single copper adatom on Ru(0001) whose surface layer is a quarter Au; transition-state theory on PBEsol with r2SCAN+rVV10's prefactor (remark: not checked against measurements; the added element's arrangement is assumed); surface-diffusion hop rate per path, lowest-barrier direction, 25 °C 660000 s⁻¹; surface-diffusion hop rate per path, lowest-barrier direction, 100 °C 1.3e+07 s⁻¹; surface-diffusion hop rate per path, lowest-barrier direction, 250 °C 3.9e+08 s⁻¹; surface-diffusion hop rate per path, lowest-barrier direction, 400 °C 2.5e+09 s⁻¹
glassy InGaZnO4, Ga atom (bonded to 5 O; to 4 O without the defect; 2.64 Å from the defect) at interstitial H (charge -1; as a hydroxyl; nearest metals In at 2.4 Å, Zn at 2.5 Å, Ga at 2.6 Å, Zn at 2.9 Å and In at 3.0 Å); HSE06 on r2SCAN geometries (remark: such values missed their lab check; a learned potential made the glass; the structure isn't a minimum in HSE06; it may ionize in a larger cell; metals trap two of the electrons, and in HSE06 such forms are almost never as stable as charge +1); ⁷¹Ga quadrupole coupling C_Q (eQV_zz/h) -16.8 MHz
Ni4SiY in Cmmm, No. 65, r²SCAN geometry, c < a < b setting; r²SCAN; ballistic-limit conductance per cross-sectional area, current crossing the (001) plane 0.680 ×10¹⁵ S/m²; ballistic-limit conductance per cross-sectional area, current crossing the (100) plane 0.581 ×10¹⁵ S/m²; ballistic-limit conductance per cross-sectional area, current crossing the (010) plane 0.728 ×10¹⁵ S/m²; ballistic-limit conductance per cross-sectional area, current crossing the (110) plane 0.611 ×10¹⁵ S/m²; ballistic-limit conductance per cross-sectional area, current crossing the (101) plane 0.645 ×10¹⁵ S/m²; ballistic-limit conductance per cross-sectional area, current crossing the (011) plane 0.717 ×10¹⁵ S/m²
amorphous In-Ga-Zn oxide (In:Ga:Zn = 5:1:3), Zn atom (neighbours O at 1.94, 1.94, 1.96 and 2.04 Å; nearest metal Zn at 2.97 Å), defect-free, quenched sample 2; HSE06 ΔSCF on r2SCAN geometries (remark: not checked against measurements; a learned potential made the glass); EB(Zn 2p) − ⟨EB(Zn 2p, defect-free film)⟩ -0.18 eV
gas-phase ion-pair formation e⁻ + InCl2(dmae) → InCl2⁻ + dmae⁺ (rearranged) + e⁻, dmae: 2-dimethylaminoethoxo; B2GP-PLYP-D3(BJ)//ωB97X-D3(BJ) (remark: not checked against measurements); 0 K thermochemical limit for the reaction 5.55 eV
amorphous In2O3, O atom (bonded to 4 In; 2.71 Å from the defect) at an O vacancy holding one H (charge +1; as H on metal; the missing O was bonded to 4 In; nearest metals In at 2.0 Å, In at 2.1 Å, In at 2.4 Å, In at 2.4 Å and In at 3.7 Å); r²SCAN (remark: not checked against measurements; a learned potential made the glass; without the cell's charged background, about 0.2 eV higher per unit of positive charge; with the core hole its sign may differ); initial-state contribution to the O 1s binding energy shift from the average over O atoms in the defect-free film 0.06 eV; initial-state O 1s core-level shift (CLS) from the same atom's binding energy in the pristine structure 0.16 eV
CH2CHCCH(ads) on hex. MoSi2(10-11) (Si-term.); optB88-vdW//rev-vdW-DF2 (remark: the same calculation in rev-vdW-DF2 missed its lab check); adsorption energy E_ads (negative = bound) -3.39 eV; formation energy relative to CH4(g) and H2(g) 3.40 eV
electron-induced heterolytic cleavage BOCl → BO⁺ + Cl⁻ in the gas phase; CCSD(T)//ωB97X-D3(BJ) (remark: not checked against measurements); 0 K thermochemical limit for the reaction 14.57 eV
amorphous indium gallium zinc oxide with an atomic ratio of In:Ga:Zn = 1:2:1, Zn atom (neighbours O at 1.94, 1.94 and 1.96 Å; H at 1.74 Å; nearest metal Zn at 3.14 Å; 1.74 Å from the defect) at an O vacancy holding one H (charge +1; as H on metal; the missing O was bonded to 1 In, 2 Ga and 1 Zn; nearest metals Zn at 1.9 Å, In at 2.0 Å, Ga at 2.4 Å, Ga at 2.9 Å and Ga at 3.2 Å); r2SCAN ΔSCF (remark: not checked against measurements; a learned potential made the glass; includes a lasting rearrangement of the glass; without the cell's charged background, about 0.2 eV higher per unit of positive charge); EB(Zn 2p) − ⟨EB(Zn 2p, defect-free film)⟩ -0.27 eV
the gas-phase ion-pair formation e⁻ + Ge(O)H2 → GeH2⁺ (as loosely held pieces) + O⁻ + e⁻; ωB97M-V//ωB97X-D3(BJ) (remark: not checked against measurements; unsure, as CCSD(T) disagrees); 0 K thermochemical limit for the reaction 11.67 eV
atomic Al adsorbed on Mo(110); rev-vdW-DF2; d(Al_ads–Mo_surf), shortest 2.56 Å
one Pt atom on free-standing monolayer 1H-WSe2 with two neighbouring Se vacancies in the upper face, where it lands from above; r2SCAN+rVV10; electrons lost by Pt according to Bader charge analysis -0.57 e; m_Hirshfeld(Pt) 0.00 μ_B; total spin moment M_tot 0 μ_B; shortest Pt–W distance d_min 2.57 Å
amorphous indium gallium zinc oxide with an atomic ratio of In:Ga:Zn = 2:1:3, O vacancy (charge +1; the missing O was bonded to 2 In and 2 Zn; nearest metals Zn at 2.0 Å, In at 2.1 Å, In at 2.4 Å, Zn at 2.8 Å and In at 3.4 Å); HSE06 (remark: not checked against measurements; a learned potential made the glass; it may ionize in a larger cell); energy measured from the midpoint of the two neighbouring charge states' energies (never thermodynamically stable if positive) 0.35 eV
4-atom Sn cluster on H-passivated Si(111) with one H per surface Si atom, lowest-energy isomer identified, without surface reaction; rev-vdW-DF2 (remark: the same calculation in r2SCAN+rVV10 missed its lab check; rests on an intact structure that is metastable against reacting with the surface; the flat form isn't level); per-atom dissociation energy of the supported cluster into isolated adatoms 1.64 eV; E_(N−1) + E1 − EN (adsorbed clusters and isolated adatom) 2.54 eV; E_frag (2 + 2 atoms, fragments adsorbed) 3.03 eV
H2S adsorbed on the β-Si3N4(0001) surface bearing 6.0 F and 6.0 NH groups per nm², non-dissociative adsorption, θ = 0.67 nm⁻²; RPBE-D3//r2SCAN+rVV10 (remark: not checked against measurements); adsorption energy (negative if bound) -0.28 eV
the gas-phase ion-pair formation e⁻ + MoCpCl(CO) → MoCpCl⁻ + CO⁺ + e⁻; PBE0-D3(BJ)//ωB97X-D3(BJ) (remark: not checked against measurements); 0 K thermochemical limit for the reaction 14.80 eV
wurtzite CdSe in P63mc, No. 186, Br_Se, μi = μi(pure element) for every species; HSE06 (remark: not checked against measurements); formation energy for EF in the middle of the band gap -0.42 eV; favored charge state for the Fermi level at the gap center 1 e; formation energy (charge +1, Fermi level at VBM) -1.21 eV
Cl⁺ fragment ion production via e⁻ + ZnCl2(CO) → ZnCl(CO) + Cl⁺ + 2e⁻ in the gas phase; CCSD(T)//ωB97X-D3(BJ) (remark: not checked against measurements; a ligand is only loosely held, with no true bond); 0 K thermochemical limit for the reaction 17.47 eV
solution-phase process Si(NH2)3(N(SiH3)2) + H2O2 → Si(NH2)3(OOH) + SiH3(NHSiH3) (solvent: water), 1 M undissociated species in pure water, implicit solvent only; LC-ωPBE-D3(BJ)/SMD//B3LYP-D4 (remark: checked against only a few measurements); ΔrG(25 °C) -17.4 kJ/mol
vacancy-compensated antipolar Pbca-HfO2 (3.12 cation% Al, 3.12 cation% Sc, 1.56% of O sites vacant), 0 GPa, Hf30AlScO63 quasirandom supercell, single configuration; r2SCAN+rVV10; effective CN of Al 5.7; average bond distance of Al to its bonded neighbors 1.950 Å; effective CN of Hf 6.7; average bond distance of Hf to its bonded neighbors 2.126 Å; effective CN of Sc 6.9; average bond distance of Sc to its bonded neighbors 2.159 Å
O vacancy with added F near the amorphous Al2O3/amorphous SiO2 interface, in the amorphous Al2O3, 0.6 Å away from interface 1; HISS (remark: one site in one model; a metastable level in HSE06; the glass itself may hold the carrier; includes a wider rearrangement of the stack; an unsure charge correction; the same calculation in HSE06 missed its lab check); defect level (+1/0) above EV of a-Al2O3 6.44 eV
SiCH3 on Ni(111); rev-vdW-DF2; adsorbate net charge from Bader charge analysis 0.67 e; ΔWF on adsorption, 0.85 nm² per adsorbate -0.75 eV; highest-frequency harmonic mode of the adsorbate 3030 1/cm
P4mm KNbO3(001) slab between two RuO2-terminated SrRuO3(001) electrodes held at the same potential, 17 cation planes thick, ending in KO, cubic perovskite SrRuO3 strained to fit the film, abrupt single-domain model, planes counted from the interface that the polarization points away from; r2SCAN+rVV10 (remark: not checked against measurements); out-of-plane polar cation–anion displacement in cation layer 13 0.06 Å; out-of-plane polar cation–anion displacement in cation layer 14 0.11 Å; out-of-plane polar cation–anion displacement in cation layer 15 0.07 Å; out-of-plane polar cation–anion displacement in cation layer 16 0.10 Å; out-of-plane polar cation–anion displacement in cation layer 17 0.10 Å
RuAl in Pm-3m, Mo on Ru's site at the antiphase boundary on (112), with a shift of 1/2[11-1], after sliding sideways from the ideal structure; PBEsol on r2SCAN geometries (remark: not checked against measurements); E_seg at the site nearest the fault plane, negative for binding -1.050 eV
gas-phase reaction MoOF4 + Si(OH)(CH3)(OSiH3)2 → MoO(OSi(CH3)(OSiH3)2)F3 + HF, second reactant: a molecular model of a silanol beside a methyl; surface modeled: a low-k organosilicate; PBE0-D3(BJ)//ωB97X-D3(BJ) (ωB97X-V for some structures) (remark: not checked against measurements); enthalpic barrier at 298 K from infinitely separated reactants along the singlet reaction path -2.1 kJ/mol
antipolar orthorhombic (Pbca) ZrO2 with Sm on 18.8% of the cation sites and compensating vacancies on 4.69% of the O sites, stress-free, one quasi-random Zr26Sm6O61 cell; r2SCAN+rVV10 (remark: not checked against measurements; the polar phase is strongly distorted; a more distorted form of the stress-free antipolar phase is lower); energy difference from the polar Pca2_1 phase, E − E(Pca2_1) -1.2 meV per formula unit
low quartz (O2Si), Au_Si, total magnetization (μB): 1 for q = 0, 0 for q = -1; r2SCAN + one-dimensional multiphonon theory with HSE06 coupling (remark: from an extrapolated curve; other routes probably dominate; depends on where the coupling is taken; such values missed their lab check badly, and real capture can be far faster); direct NMP hole capture cross section, 300 K, charge state -1 3.2e-15 cm²
Sc substituting for Li at a (11-20)-oriented 180° domain wall in R3c LiNbO3, for the Y wall, with a charge-+2 defect at (0.25, 0.25, 0.25) in rhombohedral coordinates of the non-polar parent and a wall defect density of 1 per 82 Å²; HSE06 on r2SCAN+rVV10 geometries (remark: not checked against measurements); domain-wall motion barrier without the defect, for the same wall area 0.219 eV
Rh(CH2CHCH2)(CH2CHCH) on Al/Rh-terminated RhAl(110); rev-vdW-DF2; d(Rh_ads–Al_surf), shortest 2.40 Å; shortest adsorbate-surface Rh-Rh bond length 2.74 Å; d(C_ads–Rh_surf), shortest 2.13 Å; longest Rh-C bond length in the adsorbate 2.30 Å; r_max(C–C), adsorbate-internal bonds 1.46 Å
Si–H bond oxidation in SiF3-H by aqueous H2O2, 3 additional explicit water molecules, 1 M etchant, stepwise oxidation; ωB97M-V/C-PCM//B3LYP-D4 (remark: this method missed its lab check); Δ‡G at 25 °C (greatest increase from the reactants or any preceding local minimum) 80.0 kJ/mol; log10 of the Eyring rate constant per bond (s⁻¹) at 25 °C and 1 M etchant -1.2
the first intermediate in the aqueous cleavage of the In-O bond of In(OH)2(H2O)-OIn(OH)2(H2O) (a cluster model of In2O3) by oxalic acid, 3 further explicit waters, etchant at 1 mol/L, a path on which the metal first binds the new group; at this point: with the bond whole and a new group other than water on the metal; B3LYP-D4/C-PCM; r(In–O_leaving) 2.191 Å
isolated N⁰–Au⁰ atom pair, state: lowest found, energy reference: free atoms; scalar-relativistic r2SCAN (remark: not checked against measurements); interatomic potential energy U(r) at r = 1.8 Å -2.266 eV